Simulation summary

r2SCAN predicts that OsU<sub>3</sub>Cs<sub>2</sub>O<sub>12</sub> in R-3m has a Fermi-level density of states of 0.51 per eV per atom.

r2SCAN gives In<sub>3</sub>MgSc<sub>2</sub> in Cmmm a 3d-projected local density of states at the Fermi level per eV per scandium atom of 1.12, a 5s-projected local density of states at the Fermi level per eV per indium atom of 0.026 and a 5p-projected local density of states at the Fermi level per eV per indium atom of 0.37.

r2SCAN gives PuULa<sub>2</sub>N<sub>4</sub> in P2/m a volume per atom of 16.4 A^3/atom.

r2SCAN predicts that Ga<sub>9</sub>Pt<sub>2</sub>Dy<sub>3</sub> in Immm has a mean Bader charge on dysprosium atoms of 1.55 e, a mean Bader charge on platinum atoms of -1.44 e and a mean Bader charge on gallium atoms of -0.19 e.